Crystal; Space group; Functional; Conduction-band effective mass [m₀]
monoclinic Ag3 Cl2 I2 Na1; C2, monoclinic; SG4; 0.27
tetragonal N3 O4 Si2 Y3; I-4m2, tetragonal; HSE06; 0.43